Relaxed structures from a DFT study of these cases:
- a regular Si-Si bond with added Cl near the interface of SiO2 on Si(001) (model 3)
- a regular Si-Si bond near the interface of SiO2 on Si(001) (model 3)

They can include metastable forms and reference structures, such as a clean host or a free molecule. Learned potentials proposed many of the starting structures, and made any amorphous part.

A periodic cell (ClH6O69Si133, net moment 1 μB), relaxed in r2SCAN:
209
Lattice="10.8886 0 0 0 10.8886 0 0.5359 0.1607 30.0152" pbc="T T T"
O 2.814 8.203 0.139
O 8.305 2.717 0.244
Si 4.385 4.081 0.618
Si 1.669 7.107 0.599
Si 3.933 9.324 0.613
Si 1.269 1.279 0.676
Si 9.139 9.075 0.733
Si 7.247 1.562 0.768
Si 7.438 7.378 0.761
Si 9.406 3.784 0.86
Si 2.82 5.41 1.827
Si 2.82 0.045 1.941
Si 5.57 8.22 1.931
Si 5.653 2.75 2.041
Si 8.293 5.525 1.973
Si 0.087 8.198 1.958
Si 8.306 10.841 2.069
Si 0.044 2.618 2.155
Si 4.21 6.771 3.238
Si 4.208 1.384 3.316
Si 1.48 4.097 3.297
Si 1.443 9.578 3.319
Si 6.949 4.165 3.379
Si 9.7 6.795 3.365
Si 6.836 9.58 3.386
Si 9.626 1.268 3.493
Si 2.84 8.165 4.604
Si 5.523 0.05 4.743
Si 8.279 2.745 4.723
Si 2.844 2.752 4.668
Si 0.153 5.441 4.714
Si 5.538 5.481 4.699
Si 8.27 8.184 4.666
Si 0.135 10.855 4.791
Si 1.506 6.833 6.037
Si 6.911 6.842 6.042
Si 4.159 9.528 6.029
Si 1.487 1.393 6.058
Si 6.903 1.411 6.082
Si 4.192 4.113 6.051
Si 9.662 4.087 6.064
Si 9.617 9.513 6.085
Si 11.011 2.733 7.427
Si 5.551 2.773 7.423
Si 2.848 5.479 7.417
Si 8.277 5.464 7.379
Si 5.543 8.201 7.398
Si 11.006 8.166 7.405
Si 2.823 10.903 7.398
Si 8.274 10.921 7.421
Si 4.18 1.394 8.735
Si 9.64 6.805 8.742
Si 9.637 1.387 8.796
Si 1.485 4.103 8.763
Si 6.927 4.133 8.773
Si 4.205 6.846 8.787
Si 1.456 9.555 8.763
Si 6.889 9.57 8.763
Si 5.523 0.065 10.1
Si 2.852 2.747 10.117
Si 8.276 2.776 10.142
Si 10.995 5.448 10.096
Si 5.578 5.49 10.144
Si 2.826 8.218 10.13
Si 8.267 8.177 10.067
Si 11.005 10.91 10.145
Si 1.457 6.808 11.437
Si 9.594 9.527 11.434
Si 1.508 1.389 11.489
Si 6.846 1.444 11.462
Si 4.212 4.113 11.481
Si 9.67 4.117 11.507
Si 6.947 6.857 11.498
Si 4.17 9.624 11.483
Si 8.186 10.906 12.714
Si 11.055 2.746 12.837
Si 2.836 5.472 12.798
Si 10.938 8.126 12.763
Si 5.564 8.275 12.779
Si 2.841 0.073 12.924
Si 5.533 2.792 12.917
Si 8.319 5.491 12.87
Si 9.584 1.327 14.001
Si 4.202 6.905 14.07
Si 1.395 9.47 14.077
Si 1.547 4.105 14.22
Si 6.959 4.158 14.242
Si 6.866 9.64 14.187
Si 9.666 6.835 14.276
Si 4.196 1.456 14.363
Si 5.689 5.746 15.449
Si 2.786 8.188 15.428
Si 10.857 10.785 15.355
Si 8.38 2.698 15.452
Si 8.275 8.31 15.499
Si 11.085 5.446 15.596
Si 5.591 0.098 15.691
Si 3.045 3.018 15.753
O 1.015 0.965 16.035
Si 10.063 3.687 16.752
Si 4.254 4.668 16.842
Si 6.753 7.253 16.838
Si 3.946 9.668 16.776
Si 1.818 6.606 16.872
Si 9.396 9.784 16.897
Si 7.318 1.252 16.958
Si 0.793 2.05 17.217
O 2.309 2.648 17.228
O 3.051 5.655 17.385
H 3.007 10.575 17.497
O 8.367 10.96 17.466
H 9.533 4.042 18.082
O 5.09 4.128 18.141
O 10.025 8.918 18.148
O 6.961 2.258 18.219
O 1.177 7.262 18.221
Si 5.312 8.548 18.241
O 11.218 1.21 18.526
Si 6.392 3.608 18.932
O 7.49 4.844 19.048
Si 10.718 7.7 18.979
O 5.839 9.911 19.033
O 9.811 6.321 19.142
O 4.755 7.525 19.404
Si 8.364 5.992 19.802
Cl 7.708 7.953 19.855
Si 11.015 1.306 20.125
O 5.933 3.186 20.417
O 11.111 8.257 20.447
O 9.44 1.297 20.536
O 0.808 2.69 20.564
Si 5.722 10.403 20.576
O 4.737 0.789 20.701
O 0.801 10.869 20.793
O 3.371 2.977 21.041
Si 4.784 7.609 21.029
O 7.16 10.904 21.084
Si 4.821 2.321 21.225
O 1.752 5.021 21.37
O 8.336 5.658 21.381
O 5.163 9.14 21.442
Si 11.018 9.537 21.435
Si 1.887 3.398 21.528
O 3.281 7.264 21.52
Si 8.636 0.35 21.587
O 5.812 6.535 21.695
O 9.458 9.854 21.733
Si 2.495 6.105 22.313
Si 7.118 5.924 22.442
O 5.298 2.335 22.773
O 0.844 9.193 22.836
O 8.563 1.09 23.015
O 1.535 2.868 23.011
O 6.828 4.484 23.085
O 3.604 5.256 23.142
O 1.472 6.729 23.389
O 7.582 6.964 23.591
Si 6.062 3.285 23.833
H 1.808 3.351 23.798
Si 0.699 8.03 23.95
O 10.047 7.635 24.178
Si 8.07 1.133 24.545
O 7.065 2.386 24.719
Si 3.839 5.037 24.714
Si 8.645 7.165 24.797
O 5.011 3.951 24.856
O 7.308 10.63 24.907
O 2.481 4.358 25.292
O 1.319 8.531 25.341
O 4.175 6.454 25.396
O 9.361 1.388 25.487
O 8.799 5.727 25.541
O 5.555 8.715 25.749
O 8.115 8.297 25.839
H 2.834 10.512 25.808
Si 6.986 9.458 25.981
O 0.762 2.63 26.207
Si 2.17 9.366 26.438
Si 4.621 7.589 26.462
Si 2.014 3.557 26.62
Si 10.156 2.164 26.656
O 9.357 3.533 27.029
Si 9.029 5.125 27.024
O 3.303 8.341 27.03
O 3.228 2.652 27.169
O 6.968 10.165 27.442
O 5.431 4.135 27.451
O 5.458 6.813 27.62
O 1.165 9.919 27.585
O 5.397 1.428 27.727
O 1.688 4.671 27.729
O 10.27 5.973 27.657
O 10.337 1.097 27.865
O 7.694 5.373 27.892
Si 4.622 2.824 27.965
Si 6.109 5.428 28.163
Si 6.166 0.217 28.487
Si 0.616 5.504 28.595
Si 11.037 10.699 28.575
O 9.932 9.661 29.158
O 1.401 6.737 29.276
H 7.69 7.32 29.341
O 5.099 10.18 29.281
O 7.219 0.917 29.482
O 4.371 3.127 29.544
H 2.304 2.338 29.643
O 10.886 4.489 29.67
O 5.827 5.316 29.759
O 0.92 0.299 29.906

A periodic cell (ClH6O69Si133, charge +1), relaxed in r2SCAN:
209
Lattice="10.8886 0 0 0 10.8886 0 0.5359 0.1607 30.0152" pbc="T T T"
O 2.814 8.195 0.144
O 8.311 2.71 0.25
Si 4.385 4.083 0.626
Si 1.666 7.101 0.6
Si 3.933 9.317 0.614
Si 1.267 1.276 0.68
Si 9.136 9.073 0.734
Si 7.249 1.56 0.773
Si 7.439 7.372 0.763
Si 9.416 3.777 0.854
Si 2.819 5.407 1.835
Si 2.82 0.038 1.942
Si 5.572 8.212 1.933
Si 5.656 2.749 2.045
Si 8.3 5.519 1.97
Si 0.086 8.195 1.958
Si 8.307 10.835 2.076
Si 0.049 2.616 2.161
Si 4.214 6.763 3.242
Si 4.212 1.376 3.315
Si 1.484 4.09 3.305
Si 1.447 9.57 3.32
Si 6.958 4.159 3.38
Si 9.705 6.786 3.365
Si 6.839 9.57 3.391
Si 9.631 1.262 3.496
Si 2.843 8.156 4.606
Si 5.524 0.041 4.746
Si 2.85 2.741 4.672
Si 8.284 2.736 4.726
Si 0.155 5.433 4.719
Si 5.545 5.471 4.701
Si 8.274 8.171 4.669
Si 0.14 10.845 4.794
Si 1.512 6.823 6.039
Si 6.919 6.826 6.05
Si 4.162 9.518 6.032
Si 1.493 1.38 6.062
Si 6.909 1.399 6.083
Si 4.201 4.1 6.052
Si 9.667 4.075 6.068
Si 9.623 9.499 6.085
Si 11.017 2.72 7.43
Si 5.558 2.758 7.428
Si 8.284 5.446 7.391
Si 2.855 5.466 7.416
Si 5.548 8.188 7.398
Si 11.012 8.152 7.409
Si 2.828 10.889 7.406
Si 8.279 10.906 7.421
Si 4.187 1.381 8.74
Si 9.651 6.79 8.749
Si 9.644 1.369 8.797
Si 1.495 4.088 8.762
Si 6.933 4.11 8.785
Si 4.212 6.831 8.786
Si 1.459 9.539 8.77
Si 6.895 9.555 8.761
Si 2.858 2.734 10.121
Si 11.01 5.43 10.102
Si 5.582 5.475 10.145
Si 2.833 8.2 10.132
Si 8.272 8.163 10.065
Si 5.531 10.936 10.103
Si 8.286 2.745 10.155
Si 11.008 10.896 10.152
Si 1.474 6.792 11.448
Si 9.596 9.506 11.439
Si 1.515 1.375 11.49
Si 6.851 1.408 11.482
Si 4.221 4.1 11.486
Si 9.685 4.094 11.504
Si 6.958 6.839 11.494
Si 4.173 9.61 11.482
Si 8.201 10.874 12.748
Si 11.065 2.73 12.843
Si 2.847 5.447 12.819
Si 10.945 8.11 12.762
Si 5.576 8.254 12.777
Si 5.541 2.776 12.916
Si 8.332 5.47 12.856
Si 2.847 10.948 12.924
Si 9.592 1.319 14.017
Si 4.199 6.921 14.082
Si 1.388 9.466 14.071
Si 1.548 4.088 14.232
Si 6.989 4.132 14.228
Si 6.833 9.614 14.222
Si 9.685 6.796 14.263
Si 4.198 1.452 14.357
Si 5.702 5.704 15.445
Si 2.769 8.19 15.432
Si 10.871 10.787 15.364
Si 8.392 2.685 15.472
Si 8.341 8.291 15.516
Si 11.095 5.432 15.613
Si 5.58 0.11 15.707
Si 3.052 3.006 15.755
O 1.03 0.965 16.042
Si 6.573 7.448 16.655
Si 10.076 3.676 16.773
Si 3.867 9.735 16.756
Si 4.253 4.654 16.858
Si 1.825 6.601 16.882
Si 9.428 9.796 16.928
Si 7.321 1.241 16.973
Si 0.812 2.043 17.235
O 2.328 2.643 17.238
O 3.066 5.657 17.386
H 2.926 10.645 17.462
O 8.364 10.941 17.479
H 9.556 4.024 18.108
O 5.104 4.12 18.14
O 6.963 2.241 18.23
O 1.208 7.268 18.232
O 10.062 8.923 18.163
Si 5.192 8.637 18.254
O 0.343 1.197 18.534
Si 6.405 3.599 18.936
O 7.514 4.835 19.001
Si 10.753 7.702 18.999
O 5.796 9.959 19.027
O 9.841 6.324 19.137
O 4.694 7.571 19.386
Cl 7.628 7.896 19.579
Si 8.382 5.982 19.762
Si 11.027 1.308 20.138
O 5.952 3.202 20.423
O 9.45 1.302 20.537
O 11.138 8.252 20.463
O 0.823 2.698 20.552
Si 5.713 10.437 20.586
O 4.733 0.821 20.718
O 0.807 10.871 20.806
O 3.383 3.022 21.018
Si 4.761 7.633 21.024
O 7.166 10.914 21.055
Si 4.822 2.356 21.236
O 8.335 5.746 21.346
O 1.744 5.038 21.376
O 5.162 9.159 21.428
Si 11.021 9.538 21.448
Si 1.895 3.415 21.523
O 3.268 7.28 21.523
Si 8.641 0.345 21.579
O 5.821 6.571 21.647
O 9.446 9.834 21.687
Si 2.487 6.119 22.326
Si 7.115 5.961 22.422
O 5.289 2.376 22.781
O 0.825 9.206 22.858
O 8.572 1.063 23.013
O 1.556 2.864 22.998
O 6.848 4.501 23.024
O 3.608 5.277 23.143
O 1.464 6.744 23.396
O 7.567 6.984 23.584
H 1.843 3.326 23.795
Si 6.087 3.324 23.82
Si 0.684 8.036 23.97
O 10.031 7.637 24.175
Si 8.073 1.138 24.543
O 7.094 2.417 24.687
Si 3.849 5.056 24.719
Si 8.628 7.177 24.8
O 5.066 4.019 24.85
O 7.283 10.653 24.91
O 2.51 4.328 25.279
O 4.142 6.478 25.404
O 1.3 8.53 25.363
O 9.362 1.384 25.487
O 8.776 5.74 25.543
O 8.102 8.317 25.831
O 5.542 8.727 25.753
H 2.812 10.518 25.801
Si 6.97 9.474 25.983
O 0.757 2.634 26.2
Si 2.156 9.377 26.448
Si 4.606 7.605 26.473
Si 2.013 3.555 26.615
Si 10.152 2.17 26.655
O 9.349 3.538 27.018
Si 9.013 5.129 27.024
O 3.294 8.363 27.046
O 3.211 2.646 27.191
O 6.962 10.174 27.445
O 5.4 4.142 27.46
O 5.446 6.819 27.622
O 1.156 9.934 27.596
O 5.392 1.433 27.738
O 1.678 4.692 27.699
O 10.25 5.976 27.667
O 10.329 1.111 27.872
O 7.675 5.367 27.89
Si 4.608 2.824 27.98
Si 6.092 5.432 28.164
Si 6.162 0.22 28.494
Si 0.609 5.503 28.587
Si 11.024 10.71 28.583
O 9.921 9.668 29.163
O 1.394 6.73 29.281
H 7.691 7.311 29.343
O 5.097 10.178 29.287
O 7.216 0.914 29.493
H 2.301 2.332 29.645
O 4.368 3.123 29.562
O 10.896 4.472 29.66
O 5.816 5.322 29.764
O 0.901 0.304 29.921

A periodic cell (ClH6O69Si133, charge +1), relaxed in r2SCAN:
209
Lattice="10.8886 0 0 0 10.8886 0 0.5359 0.1607 30.0152" pbc="T T T"
O 2.806 8.194 0.148
O 8.308 2.71 0.252
Si 4.378 4.084 0.635
Si 1.658 7.1 0.604
Si 3.924 9.318 0.617
Si 1.257 1.281 0.688
Si 9.127 9.078 0.73
Si 7.243 1.565 0.78
Si 7.432 7.372 0.758
Si 9.417 3.775 0.854
Si 2.811 5.407 1.841
Si 2.809 0.037 1.945
Si 5.564 8.21 1.932
Si 8.297 5.52 1.966
Si 0.076 8.197 1.957
Si 5.651 2.752 2.054
Si 8.297 10.835 2.078
Si 0.041 2.616 2.171
Si 4.207 6.763 3.244
Si 4.202 1.376 3.317
Si 1.476 4.091 3.311
Si 1.436 9.569 3.323
Si 6.955 4.161 3.383
Si 9.696 6.789 3.365
Si 6.829 9.567 3.391
Si 9.621 1.26 3.5
Si 2.833 8.154 4.607
Si 5.512 0.037 4.745
Si 2.84 2.739 4.676
Si 8.275 2.735 4.73
Si 0.145 5.434 4.72
Si 5.537 5.471 4.703
Si 8.263 8.171 4.672
Si 0.129 10.844 4.798
Si 1.503 6.82 6.04
Si 4.15 9.514 6.033
Si 1.482 1.379 6.065
Si 6.896 1.394 6.08
Si 4.192 4.098 6.054
Si 9.659 4.075 6.07
Si 6.909 6.825 6.053
Si 9.611 9.5 6.09
Si 11.006 2.719 7.435
Si 5.549 2.752 7.425
Si 8.274 5.443 7.392
Si 2.844 5.461 7.419
Si 11 8.149 7.407
Si 5.535 8.185 7.401
Si 2.814 10.883 7.406
Si 8.262 10.905 7.425
Si 4.176 1.373 8.734
Si 9.642 6.787 8.749
Si 9.624 1.374 8.798
Si 1.485 4.085 8.77
Si 6.924 4.101 8.782
Si 4.2 6.826 8.79
Si 1.442 9.535 8.77
Si 6.881 9.549 8.766
Si 2.851 2.72 10.118
Si 10.998 5.431 10.107
Si 5.572 5.46 10.139
Si 2.815 8.193 10.132
Si 8.26 8.153 10.068
Si 5.515 10.932 10.105
Si 10.978 10.889 10.144
Si 8.277 2.754 10.169
Si 9.573 9.502 11.445
Si 1.487 1.364 11.469
Si 6.837 1.407 11.482
Si 4.216 4.084 11.482
Si 9.676 4.109 11.527
Si 1.458 6.79 11.458
Si 6.957 6.807 11.489
Si 4.155 9.6 11.478
Si 5.563 8.218 12.74
Si 11.064 2.73 12.836
Si 2.837 5.427 12.807
Si 10.92 8.109 12.774
Si 8.178 10.874 12.754
Si 5.536 2.769 12.926
Si 8.327 5.478 12.909
Si 2.792 10.923 12.903
Si 9.596 1.316 14.001
Si 4.202 6.887 14.057
Si 1.356 9.448 14.1
Si 1.544 4.087 14.24
Si 6.799 9.567 14.194
Si 4.123 1.447 14.3
Si 6.987 4.113 14.272
Si 9.67 6.845 14.325
Si 2.731 8.095 15.393
Si 10.839 10.798 15.389
Si 8.462 2.689 15.489
Si 5.711 5.721 15.452
Si 11.107 5.441 15.624
Si 8.348 8.409 15.595
Si 5.356 10.838 15.575
Si 3.064 3.009 15.756
O 1.017 0.983 16.033
Si 6.57 7.485 16.657
O 6.211 0.707 16.759
Si 10.118 3.705 16.784
Si 3.741 9.628 16.755
Si 4.301 4.629 16.874
Si 1.848 6.553 16.896
Si 9.347 10.012 17.028
Si 7.671 1.276 17.172
Si 0.832 2.052 17.239
O 2.358 2.624 17.241
O 3.098 5.617 17.439
H 2.783 10.544 17.428
O 5.256 4.005 18.051
H 9.575 4.07 18.106
O 1.215 7.341 18.177
O 10.069 9.058 18.196
Si 5.151 8.635 18.257
O 7.37 2.333 18.404
O 0.362 1.209 18.543
Si 6.547 3.627 18.957
O 7.542 4.951 19.027
Si 10.781 7.808 18.972
O 5.737 9.967 19.017
O 9.862 6.435 19.122
O 4.7 7.566 19.408
Cl 7.634 7.99 19.592
Si 8.418 6.095 19.775
Si 11.06 1.342 20.15
O 5.995 3.246 20.416
O 11.216 8.318 20.44
O 9.48 1.319 20.54
O 0.846 2.743 20.538
Si 5.719 10.458 20.572
O 4.775 0.863 20.73
O 0.852 10.925 20.842
O 3.416 3.067 20.976
Si 4.779 7.659 21.043
O 7.205 10.903 20.98
Si 4.855 2.408 21.22
O 1.771 5.074 21.369
O 8.387 5.848 21.36
O 5.176 9.19 21.436
Si 1.932 3.451 21.503
Si 11.067 9.576 21.454
Si 8.658 0.349 21.561
O 3.289 7.318 21.557
O 5.846 6.603 21.663
O 9.485 9.852 21.679
Si 2.501 6.146 22.337
Si 7.152 6.008 22.428
O 5.296 2.447 22.773
O 0.851 9.226 22.869
O 8.544 1.057 22.995
O 1.607 2.881 22.973
O 6.913 4.529 23.001
O 3.618 5.297 23.15
O 1.466 6.757 23.404
O 7.573 7.022 23.61
H 1.905 3.328 23.774
Si 6.125 3.375 23.806
Si 0.699 8.056 23.979
O 10.043 7.668 24.189
Si 8.068 1.149 24.533
O 7.109 2.442 24.672
Si 3.87 5.079 24.724
O 5.131 4.097 24.845
Si 8.641 7.208 24.819
O 7.272 10.673 24.918
O 2.554 4.304 25.276
O 4.113 6.506 25.418
O 1.32 8.545 25.37
O 9.366 1.391 25.465
O 8.787 5.767 25.553
O 8.117 8.347 25.85
O 5.55 8.733 25.758
H 2.811 10.548 25.815
Si 6.971 9.492 25.992
O 0.754 2.642 26.178
Si 4.604 7.624 26.484
Si 2.163 9.401 26.459
Si 10.151 2.178 26.638
Si 2.01 3.556 26.607
O 9.348 3.546 27.004
Si 9.002 5.135 27.029
O 3.304 8.397 27.064
O 3.183 2.638 27.22
O 5.357 4.151 27.465
O 6.956 10.189 27.454
O 5.438 6.827 27.628
O 1.152 9.947 27.604
O 5.379 1.44 27.744
O 1.656 4.711 27.666
O 10.222 5.981 27.702
O 10.324 1.121 27.857
O 7.651 5.35 27.878
Si 4.586 2.824 27.995
Si 6.071 5.432 28.165
Si 6.149 0.23 28.502
Si 0.601 5.5 28.59
Si 11.014 10.724 28.581
O 9.91 9.681 29.16
O 1.392 6.723 29.285
H 7.684 7.306 29.339
O 5.087 10.183 29.292
O 7.202 0.924 29.5
O 4.36 3.118 29.578
H 2.296 2.342 29.661
O 10.913 4.452 29.662
O 5.806 5.321 29.767
O 0.883 0.322 29.922

A periodic cell (ClH6O69Si133, charge +1), relaxed in r2SCAN:
209
Lattice="10.8886 0 0 0 10.8886 0 0.5359 0.1607 30.0152" pbc="T T T"
O 2.832 8.173 0.128
O 8.348 2.695 0.231
Si 4.438 4.114 0.638
Si 1.667 7.089 0.572
Si 3.941 9.304 0.606
Si 1.296 1.309 0.708
Si 7.48 7.373 0.738
Si 9.157 9.108 0.716
Si 7.269 1.568 0.769
Si 9.461 3.773 0.8
Si 2.841 5.408 1.827
Si 2.84 0.024 1.942
Si 8.357 5.516 1.94
Si 0.115 8.206 1.935
Si 5.604 8.201 1.913
Si 5.711 2.775 2.058
Si 8.325 10.84 2.081
Si 0.07 2.634 2.168
Si 4.259 6.748 3.236
Si 4.258 1.367 3.3
Si 1.531 4.08 3.31
Si 9.756 6.778 3.347
Si 1.489 9.548 3.324
Si 7.034 4.155 3.387
Si 6.876 9.546 3.386
Si 9.669 1.255 3.497
Si 2.894 8.135 4.61
Si 2.899 2.719 4.671
Si 8.337 2.72 4.742
Si 0.206 5.424 4.716
Si 5.6 5.454 4.699
Si 8.323 8.147 4.663
Si 5.57 10.911 4.738
Si 0.186 10.829 4.791
Si 1.574 6.792 6.045
Si 4.224 9.49 6.035
Si 1.554 1.347 6.067
Si 6.963 1.365 6.085
Si 4.264 4.066 6.052
Si 9.736 4.051 6.074
Si 6.984 6.796 6.056
Si 9.681 9.468 6.084
Si 0.195 2.688 7.438
Si 5.617 2.716 7.433
Si 2.919 5.427 7.422
Si 8.352 5.409 7.403
Si 0.186 8.118 7.412
Si 5.617 8.158 7.403
Si 2.893 10.853 7.414
Si 8.34 10.869 7.423
Si 4.26 1.331 8.758
Si 9.717 1.322 8.799
Si 1.569 4.041 8.779
Si 7.011 4.049 8.79
Si 9.73 6.744 8.764
Si 4.295 6.781 8.787
Si 1.537 9.487 8.776
Si 6.972 9.513 8.778
Si 2.932 2.679 10.14
Si 0.201 5.381 10.127
Si 5.663 5.41 10.145
Si 2.921 8.143 10.136
Si 8.35 8.111 10.082
Si 5.611 10.888 10.128
Si 8.358 2.68 10.17
Si 0.197 10.842 10.15
Si 9.693 9.449 11.446
Si 1.591 1.306 11.504
Si 6.948 1.339 11.526
Si 4.314 4.032 11.499
Si 9.757 4.028 11.52
Si 1.593 6.72 11.466
Si 7.04 6.762 11.498
Si 4.266 9.538 11.498
Si 11.068 8.057 12.752
Si 5.655 8.158 12.783
Si 8.288 10.773 12.785
Si 0.253 2.658 12.856
Si 2.973 5.377 12.854
Si 8.408 5.403 12.882
Si 2.94 10.878 12.931
Si 5.628 2.721 12.955
Si 9.671 1.247 14.037
Si 1.514 9.384 14.095
Si 1.67 3.986 14.237
Si 9.83 6.718 14.232
Si 4.343 6.817 14.152
Si 6.979 9.422 14.232
Si 7.053 4.099 14.299
Si 4.295 1.358 14.379
Si 10.972 10.704 15.357
Si 8.45 2.621 15.492
Si 2.852 8.049 15.469
Si 8.459 8.089 15.541
Si 0.32 5.339 15.583
Si 5.783 5.657 15.622
Si 5.71 10.843 15.644
Si 3.137 2.903 15.801
O 1.081 0.879 16.104
Si 3.962 9.66 16.689
Si 10.152 3.621 16.75
Si 7.378 1.107 16.916
Si 1.872 6.487 16.942
Si 9.521 9.686 16.871
Si 4.308 4.542 16.953
Si 7.31 6.738 17.079
H 2.983 10.651 17.207
Si 0.853 1.988 17.262
O 2.381 2.559 17.276
O 8.503 10.886 17.386
O 3.107 5.547 17.483
H 9.681 4.021 18.088
O 6.832 1.911 18.227
O 5.14 3.983 18.245
O 10.053 8.886 18.204
O 1.174 7.158 18.257
Cl 6.892 8.622 18.337
O 0.338 1.213 18.583
Si 4.788 9.006 18.704
Si 6.361 3.247 19.009
O 9.69 6.326 19.032
Si 10.699 7.616 18.995
O 7.633 4.27 19.169
Si 8.14 5.824 19.201
O 4.46 7.74 19.643
O 4.966 10.356 19.556
Si 10.9 1.228 20.166
O 9.298 1.139 20.47
O 5.819 2.798 20.453
O 11.05 8.133 20.481
O 0.625 2.599 20.74
O 7.771 6.358 20.697
O 0.689 10.772 20.781
O 3.231 2.984 21.034
Si 5.417 10.49 21.122
O 7.007 10.734 21.142
Si 4.479 7.659 21.288
Si 10.928 9.438 21.443
Si 4.656 2.419 21.511
O 1.554 4.958 21.502
Si 8.515 0.223 21.575
Si 1.753 3.337 21.626
O 4.581 0.817 21.717
O 2.968 7.281 21.669
O 9.35 9.728 21.707
O 5.502 6.555 21.843
O 4.972 9.106 21.838
Si 7.044 6.157 22.146
Si 2.267 6.054 22.46
O 7.13 4.622 22.666
O 0.81 9.15 22.821
O 8.49 1.024 22.966
O 5.094 2.963 22.95
O 1.551 2.785 23.126
O 3.455 5.274 23.219
O 7.649 7.09 23.32
O 1.247 6.655 23.544
Si 6.275 3.728 23.727
H 2.072 3.152 23.849
Si 0.628 8.074 24.017
O 9.958 7.835 24.244
Si 8.018 1.267 24.49
O 7.178 2.658 24.524
Si 3.953 5.195 24.747
Si 8.527 7.287 24.68
O 5.502 4.713 24.758
O 7.113 10.87 24.934
O 9.335 1.46 25.411
O 2.896 4.129 25.372
O 3.899 6.66 25.408
O 1.317 8.613 25.352
O 8.682 5.869 25.463
O 7.902 8.42 25.654
O 5.391 8.871 25.75
H 2.793 10.618 25.8
Si 6.836 9.605 25.929
O 0.772 2.694 26.126
Si 4.492 7.721 26.482
Si 2.12 9.49 26.452
Si 10.147 2.257 26.567
Si 2.051 3.55 26.627
O 9.341 3.637 26.875
Si 8.943 5.213 26.93
O 3.228 8.496 27.132
O 3.071 2.591 27.43
O 5.226 4.162 27.426
O 6.935 10.206 27.43
O 1.613 4.811 27.524
O 5.365 6.852 27.548
O 1.081 10.052 27.551
O 5.371 1.454 27.729
O 10.156 6.034 27.657
O 10.284 1.224 27.815
O 7.568 5.357 27.761
Si 4.552 2.811 28.041
Si 5.994 5.45 28.082
Si 6.147 0.245 28.495
Si 0.561 5.534 28.513
Si 10.98 10.836 28.554
O 9.902 9.779 29.16
O 1.366 6.72 29.264
H 7.738 7.28 29.321
O 5.094 10.19 29.286
O 7.204 0.936 29.492
O 4.463 3.085 29.633
O 10.911 4.432 29.559
O 5.786 5.352 29.695
H 2.39 2.417 29.761
O 0.894 0.435 29.865
